Simulation summary

RbZnRhF₆ (Imma, #74) by r²SCAN+SOC -> r2SCAN+SOC band gap 1.75 eV
C₁₂H₁₀N₂O₄SZn (C2/c, #15) by r²SCAN+SOC -> VB spin splitting 0.00 meV, spin-splitting parameter α of the valence band 0.00 eV Å, conduction-band spin splitting 0.00 meV, conduction-band spin-splitting coefficient α 0.00 eV Å